Simulation summary

| formula | symmetry | system | functional | remark | result |
|---|---|---|---|---|---|
| monoclinic HfO2 | P21/c | Mg on Hf's site next to Ti on Hf's site, charge -1, spin 1/2, about C1 symmetry | DD-PBE0 on HSE06 geometries | this charge is never the stable one | net spin magnetization summed over all Hf sites -0.03 electrons; net spin magnetization summed over all Mg sites 0.00 electrons; net spin magnetization summed over all O sites 1.03 electrons; net spin magnetization summed over all Ti sites 0.00 electrons |
| Hf1 O4 Zr1 | Pc | Sc substituting for Hf next to Y substituting for Zr (Sc_{Hf}–Y_{Zr}), polar orthorhombic, layer-by-layer Hf/Zr ordering on (001), defect charge -1, total spin 1/2, defect point group ≈ C1 | HSE06 hybrid DFT | this charge is never the stable one | net spin magnetization summed over all Hf sites -0.01 electrons; net spin magnetization summed over all O sites 1.04 electrons; net spin magnetization summed over all Sc sites -0.01 electrons; net spin magnetization summed over all Y sites 0.00 electrons; net spin magnetization summed over all Zr sites -0.01 electrons |